First-principles data

transition-state theory on r²SCAN+rVV10 run on 2×1-reconstructed Si(100) with OH and H sharing each dimer and no alternation of the OH side along the row, reaction O-H* + O-SiH2Cl* → (O)2SiH2* + HCl (later ligand exchange; following O-H* + SiH2Cl2 → O-SiH2Cl* + HCl; the grafted Si is bonded to one O of the surface), 1.18 nm² cell (remark: this method missed its lab check on barriers) finished: log10 k (k in s⁻¹) at 100 °C = -3.0, log10 k (k in s⁻¹) at 200 °C = 0.0, log10 k (k in s⁻¹) at 300 °C = 1.9, log10 k (k in s⁻¹) at 400 °C = 3.3
HISS run on GaN, iridium at an interstitial site, net spin 1 μB at charge +2 and 0 μB at charge +1 (remark: one charge is never the lowest (negative U); this method missed its lab check) finished: E(+2/+1) - E_VBM = 1.29 eV, E_CBM - E(+2/+1) = 2.77 eV
rev-vdW-DF2 run on CH3CHCH2* decomposition to CH3CHCH* + H* on the Si termination of C49-TiSi2(021) in the a < c < b cell setting (remark: not checked against measurements) finished: energy of reaction with all species adsorbed separately = -0.19 eV
r²SCAN+rVV10 run on slab model of the tetragonal HfO2 (100) surface (P42/nmc, free-standing, 8 cation layers), indexed on a 3.6 × 3.6 × 5.2 Å cell, with 4 H2O taken up on each face per 37 Å² cell (remark: not checked against measurements; it may have no barrier to the lower form; some molecules are loosely bound and turn easily; sensitive to the arrangement of H; only metastable) finished: avg. O bond length (O CN = 3, higher-E_vac side) = 2.08 Å, average net Bader charge of O with 3 cation neighbors at the face with the higher E_vac = -1.31 e, average bond length of OH bonded to 1 cation on the surface with the higher vacuum level = 2.04 Å, mean Bader charge on OH coordinated to 1 cation on the higher-vacuum-level side = -0.68 e, average cation–OH bond length for OH coordinated to 3 cations on the higher-vacuum-level face = 2.29 Å, mean net charge per OH from Bader analysis (bound to 3 cations, higher-vacuum-level face) = -0.70 e